At the LDA level, NaCl-type GaTe (at a pressure of 6 GPa) shows a near-Fermi-level density of states (DOS, window half-width ≈ 0.2 eV) of 0.334 states/eV per atom and an average band velocity magnitude at EF of 13.32 10⁵ m/s.
At the GGA-PBEsol level, UGeSe [I4/mmm] (+1.5% uniaxial strain along [001]) shows a near-Fermi-level density of states (DOS, window half-width ≈ 0.2 eV) of 1.734 states/eV per atom, a near-EF spin polarization of 75.57 %, a highest spin moment of any atom of 1.688 μB, an elastic strain energy of 1.400 meV/atom and a uniaxial stress (tension positive) of 1.556 GPa. As measured, unstrained UGeSe (UGeTe type, I4/mmm) has an ordered moment of 0.3 μB (for U).
According to r²SCAN, Co2PdNi4 [I4mm] has a near-Fermi-level density of states (DOS, window half-width ≈ 0.2 eV) of 0.990 states/eV per atom, a near-EF spin polarization of -71.78 % and a highest spin moment of any atom of 1.992 μB.
At the r2SCAN+SOC level, V3Si5Ge [C2, No. 5] shows a near-Fermi-level density of states (DOS, window half-width ≈ 0.2 eV) of 0.545 states/eV per atom.